First-principles data

scalar-relativistic r²SCAN predicts that an isolated system of one neutral potassium atom and one neutral selenium atom (lowest electronic state found, interaction energy divided by the bare nuclear Coulomb repulsion) (remark: not checked against measurements) has a Coulomb screening factor for atoms 0.2 Å apart of 0.254, a Coulomb screening factor for atoms 0.25 Å apart of 0.194, a Coulomb screening factor for atoms 0.3 Å apart of 0.151, a Coulomb screening factor for atoms 0.35 Å apart of 0.121, a Coulomb screening factor for atoms 0.4 Å apart of 0.0996 and a Coulomb screening factor for atoms 0.45 Å apart of 0.0816.
HISS predicts that substitutional Cl on the O site in amorphous In-Ga-O (In:Ga = 3:1) (at an O site with original bond lengths of 1.81 and 1.99 Å (Ga–O) and 2.10 Å (In–O), EF at the CBM, relative to ½Cl₂ and ½O₂) (remark: a learned potential made the glass; not checked against measurements; one site in one model) has an energy of formation for charge state +1 of 2.67 eV.
r²SCAN-D4//PBE0-D3(BJ) predicts that gaseous Fe(OAc)3 has an energy of the quartet relative to the sextet of 74.9 kJ/mol and an energy of the doublet relative to the sextet of 46.8 kJ/mol.
rev-vdW-DF2 gives the band of the antisymmetric C-H stretch of CH3 bonded to O (4 modes per cell) at the reacting site after the step O-H* + SiPh(OMe)3 → O-SiPh(OMe)2* + MeOH on (101) surface of α-cristobalite SiO₂ with 4.9 Q³ silanols/nm² (A_cell = 1.6 nm²) (remark: the product may have lower forms) a ⟨d⟩ of the stretching bonds of 1.100 Å.
r²SCAN with HSE06 band edges gives Na_Li in ferroelectric LiNbO₃ in R3c, No. 161 (remark: the carriers may be the host's own; a charge may not be stable; the host's gap is unsure; the carriers probably lie mostly on the host's atoms) a (4+/3+) thermodynamic transition level above the valence band edge of 0.86 eV and a (4+/3+) thermodynamic transition level below the conduction band edge of 4.17 eV.
PBE0-D3(BJ) predicts that the gas-phase reaction Mo(C6H6)(CO)3 → Mo(C6H6)(CO)2 + CO (remark: this method missed its lab check) has a DH_298 (bond dissociation enthalpy) of 231.7 kJ mol⁻¹ and an entropy of reaction at 298 K and 1 bar of 160 J/(mol K).
transition-state theory on r²SCAN+rVV10 gives the reaction O-H* + WF6 → O-WF5* + HF on TiN(111) covered by a complete O layer continuing the N sublattice, with H on one third of the O atoms (0.93 nm² supercell, gas pressure 10 Pa) (remark: this method missed its lab check on sticking probabilities) a log10 of the backward rate constant (s⁻¹) at 250 °C of 9.5 and a log10 of the reactive sticking probability at 250 °C of -1.0.
ωB97M-V//ωB97X-D3(BJ) predicts that the fragmentation pathway [TiCl₃(OAc)]⁺ → TiCl₂(OAc) + [Cl]⁺ (gas phase) (remark: not checked against measurements) has a D(0 K) of 5.80 eV.
DD-RSH-CAM predicts that Ga on W's site in 2H-WS2 in P63/mmc (remark: a lower state may be missing; this method missed its lab check) has a highest thermodynamically stable charge state of 0.00 e.
HSE06 on r²SCAN+rVV10 geometries gives a parallel bilayer of WS2 on MoS2 in AbA BcB stacking (sites lettered from the bottom, anions in capitals, strained to a common lattice, in an applied vertical field D/ε0, positive upward, atoms held fixed) (remark: not checked against measurements) an area-normalized OOP electronic polarizability over ε_0 (slope of the potential step ΔV vs. applied field) of 10.10 Å.
r²SCAN+rVV10 predicts that the reaction MoF6 → MoF5* + F* (opening one of the surface's Si-N bonds) on a-Si₃N₄ surface bearing 4.3 NH₂ groups and 4.3 NH groups per nm² (slab cell with a surface area of 1.16 nm²) (remark: not checked against measurements; its edge-sharing tetrahedra may be unusually reactive; one patch of a glass that a learned potential made; the slab has a lower form) has a final-state energy with products adsorbed, relative to reactants at infinite separation of -1.85 eV.
scalar-relativistic MP2 predicts that an isolated system of one neutral sulfur atom and one neutral lanthanum atom (lowest electronic state obtained, classical binary collision, repulsive part of the potential only, energy in the centre-of-mass frame) (remark: not checked against measurements) has a diffusion cross section at 100 eV of 4.68 Å², a diffusion cross section at 300 eV of 2.80 Å² and a diffusion cross section at 1000 eV of 1.36 Å².
ωB97M-V//ωB97X-D3(BJ) predicts that the gas-phase dissociation SnH2(CO)⁺ → SnH2⁺ (as loosely held pieces) + CO (remark: not checked against measurements) has a D(0 K) of -0.05 eV.
HSE06 gives In on Hf's site in monoclinic HfO2 in P21/c (charge 0, spin 1/2, about C1 symmetry, nucleus: O with 3 Hf at 2.16 to 2.25 Å and 1 In at 2.22 Å, 2.62 Å from the atom with the most spin) (remark: a lower, rearranged state exists) a ¹⁷O principal hyperfine coupling constant (smallest in magnitude) of 2.42 MHz, a principal component of A(¹⁷O) with the second-largest magnitude of 2.80 MHz, a largest-magnitude principal value of the ¹⁷O hyperfine tensor of -8.98 MHz and a core correction A1c to the ¹⁷O Fermi-contact hyperfine coupling of 3.12 MHz.
ωB97X-D3(BJ) gives the gas-phase insertion WF6 + SiH2 → W(SiH2F)F5 a Hirshfeld charge of the tungsten atom in the product of 0.82 e and a Hirshfeld charge of the silicon atom in the product of 0.34 e.
CCSD(T)//PBE0-D3(BJ) predicts that the gas-phase reaction GeCl3(OH) → GeCl3 + OH (remark: not checked against measurements) has a DH_298 (bond dissociation enthalpy) of 415.7 kJ mol⁻¹.